Calculated properties

orthorhombic tridymite (silica) [No. 20], (110) face, 4.4-Å-thick slab | PBE+D3(BJ) | ionization potential 8.35 eV [observed: SiO2 (amorphous): ionisation energy = 9.4 eV]
monoclinic ordered HfS0.5Se1.5 [No. 6], atomically thin sheet, 2-layer-thick film | r2SCAN+rVV10 (remark: doubtful) | ionization potential 6.03 eV